Simulation summary

We ran r2SCAN meta-GGA on cubic AgReS₄ (space group Fd3̄m, No. 227) and found that its computed minimum vertical band gap is 1.445 eV.
We ran HSE06@PBE on orthorhombic GaB₅N₄P₂ (space group Amm2, No. 38) and found that its computed minimum vertical band gap is 1.288 eV.